Compound; Symmetry; Theory; Remark; Result
La₂InGe₂; P4/mbm; r2SCAN; -; formation energy per atom -0.9 eV per atom
ThNi₂H₆; P6̄2m; r2SCAN; the magnetic order is undecided; total magnetic moment per atom 0.0 μB/atom